DFT results

ordered AlAs0.3P0.5Sb0.2 (space group Pm) by HSE06 (remark: doubtful: it includes the strain energy of another functional's geometry) -> formation energy -0.3 eV per atom
Sc2BiSbTe6 (space group P1), Ti substituting for Sc (site 2 of 2), 1 in 6 by rVV10 -> substitution energy E_sub 1.8 eV
YTiGe (space group I4/mmm), neutral Ge-on-Ti antisite, 30-atom cell by PBEsol -> D(E) averaged from about 0.4 eV below to about 0.4 eV above E_F 1.122 states/eV per atom, spin polarisation of the electronic states near the Fermi level -1.17 %, total magnetization of the cell 5.832 Bohr magnetons, maximum local spin moment 0.458 Bohr magnetons
La2Ir2Ni (space group Immm), (100)-oriented surface, 8.5 Å thick film by r2SCAN -> workfunction 2.6 eV
ordered TiFeRhGa0.5Al0.5 (space group P-4m2), neutral Ti antisite on the Fe site (Ti_Fe), 32 atoms per supercell, pure elements as reference by PBEsol -> E_f 1.3 eV
MnAl6 (space group Cmcm), Pt-for-Al substitution (Pt_Al) (site 2 of 3), 1/24 substitution by HSE06 -> D(E) averaged from about 0.4 eV below to about 0.4 eV above E_F 0.220 states/eV per atom
CrMo2CN2 (space group P-6m2), (11-20)-oriented surface, 5.6 Å thick film by r²SCAN+rVV10 -> surface formation energy 3.1 J/m2
ilmenite NiTiO3 (space group R-3), Ir substituting for Ni, 1 in 8 by BEEF-vdW (remark: doubtful: it includes the strain energy of another functional's geometry) -> substitution energy E_sub 2.0 eV
Ta3V3RhNi (space group R3) by HSE12 -> theoretical band gap 0.0 eV
BaGa3 (space group P63/mmc) by PBEsol -> formation energy -0.4 eV per atom
Na10SrSn12 (space group I-43m), neutral vacant Na site (Va_Na) (16-fold site), 46-atom supercell by r2SCAN -> average outward relaxation of the first-neighbor shell around the defect -0.021 Å, maximum host-atom displacement 0.051 Å
In2Se5 (space group I4/m) by MS0 -> theoretical band gap 1.7 eV